Formula & Symmetry & System & Theory & Result \\
\hline
NiPt$_{2}$Co & R-3m & - & HISS & density of states within about 0.2 eV of the Fermi level 0.274 states/eV per atom; spin polarisation near the Fermi level -7.77 %; largest spin moment on one atom 2.197 μB \\
ZrTiAg & P4/nmm & (100) surface, 10.4 Å film & HSE06 & density of states within about 0.2 eV of the Fermi level 0.746 states/eV per atom \\